Crystal & Space group & Case & Method & Remark & Result \\
\hline
normal spinel MgAl$_2$O$_4$ & - & tantalum-on-aluminum substitution & r2SCAN meta-GGA & - & distance from the Ta atom to its nearest neighbour, O (charge +1) 2.00 Å; displacement of the Ta atom from the lattice site (charge +1) 0.00 Å; distance from the Ta atom to its nearest neighbour, O (charge 0) 2.09 Å; displacement of the Ta atom from the lattice site (charge 0) 0.00 Å; distance from the Ta atom to its nearest neighbour, O (charge -1) 2.17 Å; displacement of the Ta atom from the lattice site (charge -1) 0.14 Å \\
luzonite Ga$_{0.75}$Al$_{0.25}$As & - & lithium interstitial defect, atomically ordered alloy, growth limit most favourable to defect formation, lithium chemical potential of -0.87 eV measured from the element & r2SCAN with HSE06 band edges & a lower state may be missing; not checked against measurements & formation energy with Fermi level at valence band top (charge +1) -0.37 eV; formation energy with Fermi level in mid gap 0.47 eV \\
hydrogenated amorphous silicon carbonitride (SiCN:H) with 21% H (modelled as Si46N32C26H28) & - & reaction Si-H + H2 → Si-H + H2 of one molecule with one Si-H bond, at one 1.49 Å bond picked as typical, with the attacked Si bonded to 1 H, 1 N and 2 C, and the leaving H to 1 Si, with the molecule beside it, before it reacts & r2SCAN+rVV10 & the glass is a bond-switching model & Bader charge of the attacked Si 2.80 e; Bader charge of the leaving H -0.67 e; Bader charge of the molecule's attacking H 0.04 e; Bader charge of the transferred H -0.06 e \\
amorphous In-Ga-Zn oxide (In:Ga:Zn = 4:2:3) & - & Zn atom (bonded to 5 O; to 4 O without the defect; 3.23 Å from the defect) at an O vacancy holding one H (charge -1; as H on metal; the missing O was bonded to 1 In, 1 Ga and 2 Zn; nearest metals Zn at 1.6 Å, Ga at 1.7 Å, Zn at 2.0 Å, In at 2.6 Å and Zn at 3.2 Å) & HSE06 on r2SCAN geometries & such values missed their lab check; a learned potential made the glass; it may ionize in a larger cell; metals trap two of the electrons, and in HSE06 such forms are almost never as stable as charge +1 & quadrupole coupling C_Q of ⁶⁷Zn 37.6 MHz \\
pseudomorphic Al$_{0.25}$Ga$_{0.75}$N/GaN(0001) & - & N atom (bonded to 1 Al at 1.87 Å and 3 Ga at 1.93 to 1.99 Å; 3.3 Å from the defect's centre; 1.1 Å into the Al0.25Ga0.75N from the interface at the Ga face (0001) of GaN) at an N vacancy (charge -1; 1.6 Å into the GaN from the interface at the Ga face (0001) of GaN) in a stack & r2SCAN ΔSCF on HSE06 geometries & atoms' shifts narrowly missed their lab check; one small model of the interface; the alloy is an ordered stand-in; includes this model's interface dipole & core-level N 1s binding-energy shift (relative to the mean line inside the GaN without the defect) -0.71 eV \\
2H-AlN & - & complex of a nitrogen interstitial and a boron-on-aluminum substitution, charge 0, spin 1/2, about Cs symmetry, nucleus: Al with 4 N at 1.88 to 1.91 Å, 4.21 Å from the atom with the most spin, mean of 2 alike & r2SCAN on HSE06 geometries & the isotropic part lacks core polarization & isotropic ²⁷Al hyperfine coupling a 5.75 MHz; axial ²⁷Al hyperfine coupling b (A∥ = a + 2b) 0.65 MHz \\
α-Al$_2$O$_3$(0001) after hydroxylation, with 5.1 OH/nm² in terminal and 5.1 OH/nm² in bridging positions & - & Si atom (in SiH3; bonded to 3 H, and to O of the surface) of the adsorbed product of the step O-H* + SiH3(NiPr2) → O-SiH3* + HNiPr2, θ = 0.73 nm⁻² & PBEsol ΔSCF on r2SCAN+rVV10 geometries & its lab check passed, but had no case like this; the product may have lower forms & core-level Si 2p3/2 binding energy (from the vacuum level of the adsorbate-free surface, calibrated to one measured line) 106.44 eV \\
OH-covered a-SiO$_2$ with 4.1 OH nm⁻² & - & reaction O-H* + O-POCl2* → (O)2POCl* + HCl (later ligand exchange; following O-H* + POCl3 → O-POCl2* + HCl; the grafted P is bonded to one O of the surface), surface supercell of 1.45 nm² & HSE06-D3(BJ)//r2SCAN+rVV10 & r2SCAN+rVV10 missed its lab check on barriers; one patch of a glass that a learned potential made & activation barrier 2.00 eV; reverse barrier (from the adsorbed products) 1.96 eV \\
the reaction MoCp2Cl2* → Mo(cyclo[CCHCHCHCH])CpCl2* + H* on Mo(110) precovered with 11.4 Si per nm² & - & 1.75 nm² cell & harmonic transition-state theory on rev-vdW-DF2 & this method missed its lab check on clean surfaces' barriers; the surface itself rearranges; may be too fast, as any rise to the separated fragments isn't counted & log10 of the forward rate constant in s⁻¹ (200 °C) 3.5; log10 of the forward rate constant in s⁻¹ (300 °C) 5.1; log10 of the forward rate constant in s⁻¹ (400 °C) 6.2; log10 of the reaction probability per collision from the gas (300 °C) -3.1 \\
the gas-phase dissociative electron attachment e⁻ + Sc(OAc)3 → Sc(OAc)2⁻ + OAc & - & - & PBE0-D3(BJ)//ωB97X-D3(BJ) & not checked against measurements & thermochemical threshold energy at 0 K 5.52 eV \\
4H-SiC & P6$_3$mc & complex of a fluorine interstitial defect and silicon on the carbon site, 4H polytype, charge 0, spin 1/2, on the hexagonal site of C, about Cs symmetry, nucleus: Si with 3 C at 1.87 to 1.88 Å and 1 Si at 2.18 Å, 2.18 Å from the atom with the most spin, mean of 2 alike & DD-PBE0 on HSE06 geometries & this charge is never the stable one; the isotropic part lacks core polarization & isotropic ²⁹Si hyperfine coupling a -4.08 MHz; axial ²⁹Si hyperfine coupling b (A∥ = a + 2b) -2.92 MHz \\
aqueous cleavage of the Si-O bond of Si-OH at a bridgehead of the cage Si(OSiH2O)3SiH (a cluster model of SiO2) by water (helped by H3PO4) & - & 3 additional explicit water molecules, 1 M etchant, associative mechanism & LC-ωPBE-D3(BJ)/SMD//B3LYP-D4 & this method missed its lab check; the change with temperature is unreliable & log10 of the Eyring rate per bond in s⁻¹ (80 °C, 1 mol/L of etchant) 0.2; log10 of the Eyring rate per bond in s⁻¹ (160 °C, 1 mol/L of etchant) 0.3 \\